Computed values

Crystal & Space group & Theory & Remark & Formation energy [eV/atom] \\
\hline
Al$_{5}$NiAgBa & #12 & PBEsol & - & -0.35 \\
Cu$_{2}$Ba$_{4}$S$_{5}$O & #12 & HSE06 & doubtful: it includes the strain energy of another functional's geometry & -1.60 \\
SnSc$_{2}$PtO$_{6}$ & #146 & PBEsol & - & -2.12 \\
Cu$_{3}$Au$_{2}$ & #139 & PBEsol & - & -0.04 \\
SrGeH$_{6}$ & #166 & PET-MAD-S 1.6 (machine-learned potential) & - & -0.03 \\
SnSc$_{4}$Te$_{4}$ & #12 & r2SCAN & - & -1.28 \\
AlNb$_{3}$N$_{2}$ & #194 & SevenNet-l3i5 (machine-learned potential) & - & -0.73 \\
CdFeRh4Al2 & P4/mmm & r2SCAN & - & -0.66 \\